DFT results

DFT-r2SCAN gives orthorhombic Mn₂N (dimanganese nitride) (Pnnm, orthorhombic) (+2% biaxial strain parallel to (001)) a mean density of states in a window of roughly ±0.2 eV centred on E_F of 0.446 states/eV per atom, a spin polarization ratio near the Fermi energy of 17.35 %, a largest on-site spin moment of 2.720 μ_B, an elastic strain energy of 10.60 meV/atom and a mean in-plane normal stress in the tension-positive convention of 8.401 GPa. As measured, unstrained Mn2N (orthorhombic, Pbcn) has an ordered moment of 1.6 μB (for Mn, 120 K). r2SCAN+SOC predicts that cubic VCaO₃ (Pm3̄m, cubic) has a calculated E_gap of 0.00 eV. DFT-r2SCAN predicts that tetragonal MnK₂CsO₄ (I4̄2m, tetragonal) has a magnetic moment of 0.25 Bohr magnetons per atom. DFT-PBEsol gives alpha-WLa₂O₆ (-2.25% (001) biaxial strain, out-of-plane dimension fixed) (remark: without LO-TO splitting) a highest Γ-point phonon frequency of 901 1/cm.